r2SCAN run on ScFe2Co4Pt9 in P4/mmm, #123 finished: heat of formation = -0.41 eV/atom
r²SCAN+rVV10 run on Sr3AlN3 in P63/m finished: bulk modulus K = 68 GPa
r2SCAN run on LiCoSi2O6 in C2/c, #15 finished: net magnetic moment μ = 0.00 μB/atom
r2SCAN run on AlSi2As in I-42d, #122 finished: bulk modulus K = 75 GPa
r2SCAN run on Mg2RuIrSi2 in P-4m2, (001) surface, slab: large finished: hydrogen adsorption energy calculated with the r²SCAN functional = -0.29 eV, CO adsorption energy (r2SCAN) = -1.13 eV, atomic hydrogen adsorption energy minus CO adsorption energy from the r²SCAN meta-GGA = 0.84 eV
r2SCAN run on Ti2TaC3(130) surface in Immm, #71 finished: surface energy σ = 1.69 J m-2
r2SCAN run on Na3CaMg5Al3P8 in P1 finished: bulk modulus K = 52 GPa
r2SCAN run on B2 CaPd(111) surface finished: electron work function = 3.10 eV